{"formula": "Ba2SnTe4", "sg": "Pbam", "xc": "r2SCAN+rVV10", "mass per unit volume [g/cc]": 5.57, "E_coh [eV per atom]": 3.77, "D(E_F) [per eV per atom]": 0.123}
{"formula": "delta-BiB3O6", "xc": "r²SCAN", "mass per unit volume [g/cc]": 6.35, "decomposition energy (negative if stable) [meV/atom]": -18, "E_coh [eV per atom]": 6.10, "observed": "BiB3O6 (C2): density = 4.9 g/cm³"}
{"formula": "Zr2MnAl3", "sg": "P63/mmc", "xc": "r²SCAN", "mass per unit volume [g/cc]": 5.03, "E_coh [eV per atom]": 4.77, "D(E_F) [per eV per atom]": 0.466}
{"formula": "CuGe4Te4", "sg": "P-43m", "xc": "r²SCAN", "mass per unit volume [g/cc]": 6.30, "decomposition energy (negative if stable) [meV/atom]": 217, "E_coh [eV per atom]": 3.03, "D(E_F) [per eV per atom]": 0.59}
{"formula": "scheelite-type AgReO4", "xc": "r2SCAN+rVV10", "mass per unit volume [g/cc]": 7.36, "decomposition energy (negative if stable) [meV/atom]": -151, "E_coh [eV per atom]": 5.19, "observed": "density = 7.05 g/cm³ (298 K)"}
{"formula": "La2ON", "sg": "R-3m", "xc": "r²SCAN", "mass per unit volume [g/cc]": 7.19, "decomposition energy (negative if stable) [meV/atom]": -12, "E_coh [eV per atom]": 6.25, "D(E_F) [per eV per atom]": 0.30}
{"formula": "Cs3Al2H3F6", "sg": "R-3c", "xc": "r2SCAN+rVV10", "mass per unit volume [g/cc]": 4.08, "decomposition energy (negative if stable) [meV/atom]": 4, "E_coh [eV per atom]": 4.10}
{"formula": "Ti2MoReRh2C3", "sg": "R3m", "xc": "r²SCAN", "mass per unit volume [g/cc]": 9.86, "decomposition energy (negative if stable) [meV/atom]": 117, "E_coh [eV per atom]": 6.71, "D(E_F) [per eV per atom]": 0.43}
{"formula": "SiC", "sg": "R-3m", "xc": "r²SCAN", "mass per unit volume [g/cc]": 3.16, "decomposition energy (negative if stable) [meV/atom]": 135, "E_coh [eV per atom]": 6.30, "observed": "SiC (phase not stated): cohesive energy = 1230 kJ/mol (298 K, enthalpy of atomization at 25 C); SiC (α (hexagonal), P63mc): density = 3.21 g/cm³"}
{"formula": "Mg2Sc2Te5", "sg": "P63/mmc", "xc": "r²SCAN", "mass per unit volume [g/cc]": 4.93, "decomposition energy (negative if stable) [meV/atom]": 49, "E_coh [eV per atom]": 3.76}
{"formula": "Sc4TaN5", "sg": "Immm", "xc": "r2SCAN+rVV10", "mass per unit volume [g/cc]": 6.50, "decomposition energy (negative if stable) [meV/atom]": 37, "E_coh [eV per atom]": 7.02, "D(E_F) [per eV per atom]": 0.17}
{"formula": "LiGeSi2As3", "sg": "C2/m", "xc": "r2SCAN+rVV10", "mass per unit volume [g/cc]": 3.77, "decomposition energy (negative if stable) [meV/atom]": 26, "E_coh [eV per atom]": 3.72}
{"formula": "Ti(CO3)2", "sg": "Pa-3", "xc": "r²SCAN", "mass per unit volume [g/cc]": 2.62, "decomposition energy (negative if stable) [meV/atom]": 41, "E_coh [eV per atom]": 6.06}
{"formula": "KPb14RuO16", "sg": "P4mm", "xc": "r2SCAN+rVV10", "mass per unit volume [g/cc]": 8.65, "decomposition energy (negative if stable) [meV/atom]": 46, "E_coh [eV per atom]": 4.23}
{"formula": "V2W", "sg": "Cmme", "xc": "r²SCAN", "mass per unit volume [g/cc]": 11.15, "decomposition energy (negative if stable) [meV/atom]": 39, "E_coh [eV per atom]": 5.79, "D(E_F) [per eV per atom]": 1.02}
{"formula": "Sr2CuPaO6", "sg": "P21/c", "xc": "r²SCAN", "mass per unit volume [g/cc]": 6.88, "decomposition energy (negative if stable) [meV/atom]": 73, "E_coh [eV per atom]": 5.86}